Ba₃Ga₂Ge₂ in Immm, +1.2% biaxial strain in the (001) plane by DFT-r2SCAN => volume 31.7 Å³/atom
DyLuNi₂Ga₄ in Amm2 by MACE-MPA-0 (machine-learned potential) (remark: not the ground state) => volume 16.9 Å³/atom
Sn₅SSe₃Te in I4mm, +2% uniaxial strain along [001] by SOGGA11 => volume 26.6 Å³/atom
antiperovskite Yb3AlC in Pm-3m by BEEF-vdW => volume 25.2 Å³/atom
chalcopyrite CuGaTe₂ by DFT-HSE06 => volume 27.6 Å³/atom
In₂AlAs₃ in Cmcm by DFT-r2SCAN => volume 21.5 Å³/atom
WTa₃Co₇Cu in P3m1 by EAM (force field) => volume 13.0 Å³/atom
Ca₃Ga₂O₆ in I4/mmm, +2% uniaxial strain along [100] by SCAN => volume 12.3 Å³/atom
MgSe₂ in P6₃/mmc by DFT (LDA) (remark: doubtful: the cell's symmetry or starting geometry may have kept it from a lower structure) => volume 21.2 Å³/atom
NbWCo₁₀ in P312 by DFT-PBEsol => volume 11.1 Å³/atom
Cs₃AsF₆ in Fm-3m by DFT-r2SCAN => volume 22.7 Å³/atom
WPt5 in P4/mmm by TM => volume 15.1 Å³/atom